DFT results

SOGGA11 run on AlCuTi2 (space group P4/mmm, tetragonal) finished: density of states within about 0.2 eV of the Fermi energy = 1.325 states/eV per atom, average electron speed at the Fermi level = 2.665 10⁵ m/s
DFT-HSE06 run on AgSr (space group R-3m, rhombohedral) finished: density of states within about 0.2 eV of the Fermi energy = 0.489 states/eV per atom, average electron speed at the Fermi level = 6.657 10⁵ m/s
DFT-PBEsol run on Ag2Pd3Zn (space group P4/mmm, tetragonal) finished: density of states within about 0.2 eV of the Fermi energy = 0.329 states/eV per atom
r2SCAN+D3(BJ)-ATM run on C54 TiGe2 (space group Fddd), +2% biaxial strain in the (100) plane finished: density of states within about 0.2 eV of the Fermi energy = 0.362 states/eV per atom, total energy per atom referenced to zero strain = 11.61 meV per atom, average in-plane normal stress (+ tensile, − compressive) = 5.588 GPa